Calculations on Sc2CoNi3Sn2 (#224) (double counting: fixed, kelvin: 600) with PBEsol+DMFT at 600 K with a fixed double counting, paramagnetic yield a DMFT bandgap Eg in the PM phase of 0.0 eV, a correlation-induced mass enhancement calculated with DMFT of 1.5, an electronic specific heat coefficient γ per formula unit from dynamical mean-field theory of 20.2 mJ/(mol K²), a largest long-lived local moment along one axis in paramagnetic DMFT of 0.5 μB and a largest DMFT instantaneous local moment m_inst along the spin quantisation axis of 1.41 μB. Calculations on NaTi6Cl16 (#164) (double counting: following, kelvin: 600) with PBEsol+DMFT at 600 K, paramagnetic yield a DMFT bandgap Eg in the PM phase of 0.0 eV, a correlation-induced mass enhancement calculated with DMFT of 3.0, an electronic specific heat coefficient γ per formula unit from dynamical mean-field theory of 193.1 mJ/(mol K²), a largest long-lived local moment along one axis in paramagnetic DMFT of 1.0 μB and a largest DMFT instantaneous local moment m_inst along the spin quantisation axis of 1.66 μB. With PBEsol+DMFT at 600 K, paramagnetic, we obtain for CaMnInO4 (#5) (double counting: following, kelvin: 600) a DMFT bandgap Eg in the PM phase of 1.8 eV, a largest long-lived local moment along one axis in paramagnetic DMFT of 3.9 μB and a largest DMFT instantaneous local moment m_inst along the spin quantisation axis of 4.00 μB. With PBEsol+DMFT at 600 K with a fixed double counting, paramagnetic, we obtain for CrFeGe2 (P21) (double counting: fixed, kelvin: 600) a DMFT bandgap Eg in the PM phase of 0.0 eV, a correlation-induced mass enhancement calculated with DMFT of 2.5, an electronic specific heat coefficient γ per formula unit from dynamical mean-field theory of 29.7 mJ/(mol K²), a local magnetic moment at long times in dynamical mean-field theory of 1.4 μB and a DMFT local moment μ_loc (instantaneous) of 2.44 μB. Calculations on MgVO3 (#161) (double counting: following, kelvin: 600) with PBEsol+DMFT at 600 K, paramagnetic yield a DMFT bandgap Eg in the PM phase of 0.0 eV, a correlation-induced mass enhancement calculated with DMFT of 2.7, an electronic specific heat coefficient γ per formula unit from dynamical mean-field theory of 41.1 mJ/(mol K²), a largest long-lived local moment along one axis in paramagnetic DMFT of 0.8 μB and a largest DMFT instantaneous local moment m_inst along the spin quantisation axis of 1.56 μB. With PBEsol+DMFT at 600 K, paramagnetic, we obtain for CrPt (#194) (kelvin: 600) a DMFT bandgap Eg in the PM phase of 0.0 eV, a local magnetic moment at long times in dynamical mean-field theory of 4.1 μB and a DMFT local moment μ_loc (instantaneous) of 4.21 μB. With PBEsol+DMFT at 600 K with a fixed double counting, paramagnetic, we obtain for SmMnCoSiC (#12) (double counting: fixed, kelvin: 600) (remark: 4f levels left out; 4f moments left out) a DMFT bandgap Eg in the PM phase of 0.0 eV, a correlation-induced mass enhancement calculated with DMFT of 3.0, an electronic specific heat coefficient γ per formula unit from dynamical mean-field theory of 41.4 mJ/(mol K²), a local magnetic moment at long times in dynamical mean-field theory of 1.6 μB and a DMFT local moment μ_loc (instantaneous) of 2.47 μB. With PBEsol+DMFT at 600 K, paramagnetic, we obtain for LiNbO3-type FeScO3 (double counting: following, kelvin: 600) a DMFT bandgap Eg in the PM phase of 3.6 eV, a largest long-lived local moment along one axis in paramagnetic DMFT of 4.7 μB and a largest DMFT instantaneous local moment m_inst along the spin quantisation axis of 4.72 μB.